Simulation summary

Compound; Case; Theory; Remark; Emission width at 0 K (hole capture at charge +2) [eV]
monoclinic hafnium oxide; Mo interstitial, net spin 1 μB at charge +3 and 2 μB at charge +2, in a metastable form at charge +3; DD-r2SCAN; "the host also self-traps holes; such values missed their lab check"; 0.52